Computed values

Al$_5$Co$_3$Y$_4$ [P$\bar{6}$m2, no. 187]; DFT-r2SCAN; mass per unit volume 4.98 g/cc; formation energy ΔE$_{cp}$ relative to the most competing phases 79 meV per atom; crystal binding energy relative to isolated atoms 4.42 eV/atom; D(E$_F$) 0.77 per eV per atom
TiVH4 [P4/mmm]; DFT-r2SCAN; mass per unit volume 4.15 g/cc; formation energy ΔE$_{cp}$ relative to the most competing phases 2 meV per atom; crystal binding energy relative to isolated atoms 3.53 eV/atom; D(E$_F$) 0.26 per eV per atom
BaCl$_2$O$_5$Ru$_2$ [C2, no. 5]; DFT-r2SCAN; mass per unit volume 4.67 g/cc; formation energy ΔE$_{cp}$ relative to the most competing phases 137 meV per atom; crystal binding energy relative to isolated atoms 4.61 eV/atom
Li2AlMoO4 [P2/c]; r2SCAN+U; mass per unit volume 4.68 g/cc; formation energy ΔE$_{cp}$ relative to the most competing phases 32 meV per atom
BiNaSr [P$\bar{6}$2m, no. 189]; DFT-PBE; mass per unit volume 5.18 g/cc; formation energy ΔE$_{cp}$ relative to the most competing phases -73 meV per atom; crystal binding energy relative to isolated atoms 2.49 eV/atom
monoclinic rubidium tantalate; DFT-PBE; mass per unit volume 6.08 g/cc; crystal binding energy relative to isolated atoms 6.27 eV/atom
RhSbV [F$\bar{4}$3m, no. 216]; DFT-r2SCAN; mass per unit volume 8.20 g/cc; formation energy ΔE$_{cp}$ relative to the most competing phases 3 meV per atom; crystal binding energy relative to isolated atoms 4.66 eV/atom; D(E$_F$) 0.59 per eV per atom
Cr$_2$F$_6$V [C2, no. 5]; r2SCAN+U; mass per unit volume 3.93 g/cc; formation energy ΔE$_{cp}$ relative to the most competing phases 61 meV per atom